Compound, Space group, System, Method, Remark, Surface energy per unit area [J/m^2]
HfZrO4, P21/m, "(010) surface, 7.1 Å film", GGA-PBE, doubtful: it includes the strain energy of another functional's geometry, 0.93
hafnium germanate (HfGeO4), "P2/c, No. 13", "(001) face, film thickness 9.9 Å", PET-MAD-S 1.6 (machine-learned potential), -, 1.25
ullmannite nickel antimonide sulfide, -, "(001) face, film thickness 5.9 Å", GGA-PBE, doubtful: it includes the strain energy of another functional's geometry, 0.54
NiAs-type ScTe, P63/mmc, "(10-10) surface, 14.0 Å film", GGA-PBE, doubtful: it includes the strain energy of another functional's geometry, 0.56